DFT results

| crystal | case | functional | weight of O-centered 2p orbitals in the vertical-ionization hole orbital [%] | weight of H-centered 1s orbitals in the vertical-ionization hole orbital [%] | weight of C-centered 2p orbitals in the vertical-ionization hole orbital [%] | RMS radius of the vertically ionized orbital [Å] |
|---|---|---|---|---|---|---|
| gaseous Zr(OMe)4(OMe2) | name: (dimethyl ether)tetramethoxozirconium | ωB97M-V//ωB97X-D3(BJ) | 79 | 14 | 5 | 2.3 |